crystal; symmetry; functional; remark; mixing energy relative to LaY₅As₆ and LaY₅P₆ in the C2/m structure [meV/atom]
monoclinic LaY₅As₃P₃; Cm; BEEF-vdW; doubtful: it includes the strain energy of another functional's geometry; 5.850